Simulation summary

We ran r2SCAN+rVV10 on the band of the Si-Ge stretch of GeH3 bonded to Si (mixed with the motion of the slab's own bonds; 2 modes per cell) at the reacting site after the step Ge2H6(g) → GeH3* + GeH3* (at the two atoms of one dimer (bare Si and bare Si)) on otherwise H-terminated Si₀.₅Ge₀.₅(001)-(2×1) (2.5 nm² cell) (remark: not checked against measurements; the product may have lower forms) and found that its I_IR per cell (E ⊥ surface) is 0.0 km/mol.
We ran detailed balance with unit sticking on rev-vdW-DF2 on Al(iPr-amd)(CH₃)₂ adsorbed on Al-terminated Ni₂Al₃(101̄1) (iPr-amd: N,N'-diisopropylacetamidinate) (remark: this method missed its lab check on binding energies; some starts fell apart, so it may be short-lived) and found that its log10 of the thermal desorption rate constant k_des in s⁻¹ at 200 °C is 3.7, its log10 of the thermal desorption rate constant k_des in s⁻¹ at 300 °C is 6.8 and its log10 of the thermal desorption rate constant k_des in s⁻¹ at 400 °C is 9.0.
We ran PBEsol on the band of the umbrella of CH3 bonded to In (one mode per cell) at the reacting site after the step InMe3 → InMe2* + Me* on bare Mo(110) (1.1 nm² cell) (remark: such values missed their lab check in r2SCAN+rVV10; the product may have lower forms) and found that its vibrational frequency in the harmonic approximation is 1108 cm^-1.
We ran r2SCAN on HSE06 geometries on the (Lu_Hf–Vac_O) defect complex in m-HfO₂ (charge 0, spin 1/2, on the O site with 3 Hf at a mean 2.08 Å, about C1 symmetry, nucleus: Hf with 7 O at 2.04 to 2.25 Å, 3.38 Å from the atom with the most spin) and found that its N↑ − N↓ in the atom's Voronoi cell is 0.006 electrons.
When cyclo[C(CHC)CHCHCHCH] adsorbed on Al/Ru-terminated RuAl(110) is calculated with optB88-vdW//rev-vdW-DF2 (remark: the same calculation in rev-vdW-DF2 missed its lab check), the formation energy ΔE_f with respect to gaseous CH₄ and H₂ is 6.82 eV.
We ran r2SCAN molecular dynamics on one impact of a neutral 50 eV Ar atom on CH₃/Si(111) at full coverage, one CH₃ per surface Si atom (incident along the normal, on a line that passes 1.03 Å from H 2.3 Å above the top and 1.30 Å from H 2.3 Å above the top, slab at 0 K, depths below the host's highest atom, negative above it) (remark: one trajectory, not a mean) and found that its projectile–nearest-atom separation at 0.8 fs is 2.96 Å, its projectile–nearest-atom separation at 5 fs is 2.37 Å, its projectile–nearest-atom separation at 9.2 fs is 1.86 Å, its projectile–nearest-atom separation at 13.5 fs is 1.64 Å, its projectile–nearest-atom separation at 18 fs is 1.53 Å and its projectile–nearest-atom separation at 22.7 fs is 1.71 Å.
We ran r2SCAN on Sn_Ru substitutional defect in amorphous Ru₇₀Ta₃₀ (mean over sites) (remark: not checked against measurements; a learned potential made the glass) and found that its substitution energy relative to bulk Sn and bulk Ru is 0.48 eV.
We ran LDA on (Zn, H) co-doped anatase TiO₂ (1 Zn_Ti + 2 H_i in 16 f.u.) (lowest arrangement found, stress-free, space group P1, the ideal anatase cell's axes a ≤ b) (remark: not checked against measurements) and found that its length of lattice vector a is 3.732 Å, its length of lattice vector b is 3.737 Å, its cell length c is 9.557 Å, its V per formula unit is 33.31 Å³ and its largest departure of a unit-cell angle from 90° is 0.2 °.